Computed values

ZnTe in F-43m, Te on Zn's site; DD-RSH-CAM; (-2/-1) level relative to the valence band maximum 1.72 eV; (-2/-1) level's depth below the conduction band minimum 1.08 eV
ZrMnSi in Pnma, (101) surface plane, ZrSi-terminated, with Zr beneath; DFT (r2SCAN); direction-averaged surface stress (tensile positive) 1.2 N/m
YP5O14 in C2/c, Y vacancy, 4e (0, 0.47, 0.25); r2SCAN with HSE06 band edges; zero-phonon transition energy for electron capture by the q = -2 defect 3.24 eV; lattice relaxation energy for electron capture by the -2 charge state 1.49 eV; mean phonon energy of the q → q − 1 electron-capture transition with q = -2 99 meV; lower bound to the Huang-Rhys S factor for electron capture at a centre in charge state -2 15.1; classical electron capture barrier ΔE_b (initial charge -2) 0.51 eV; peak emission energy E_em for electron capture at charge -2 (if radiative) 1.75 eV
ZrRhSb in F-43m, Rh vacancy; r2SCAN with HSE06 band edges; (0/+1) level relative to the valence band maximum 1.07 eV; (0/+1) level's depth below the conduction band minimum 0.47 eV; (-1/0) level relative to the valence band maximum 1.08 eV; (-1/0) level's depth below the conduction band minimum 0.46 eV; (-2/-1) level relative to the valence band maximum 1.21 eV; (-2/-1) level's depth below the conduction band minimum 0.33 eV